[DFT (PBE)] BaZn2 (#74), La(Ba) center, 1/8 substitution: density of states within about 0.4 eV of the Fermi level = 0.740 states/eV per atom
[HSEsol] (001)-oriented ordered Hf0.5Ti0.5O2 surface (#13), 10.1 Å thick film: calculated band gap = 3.7 eV; vs experiment: Hf0.5Ti0.5O2 (orthorhombic, Pbcn): optical gap 3.42 eV (nanostructure, nanocrystalline sputtered film, allowed indirect transition, optical transmission)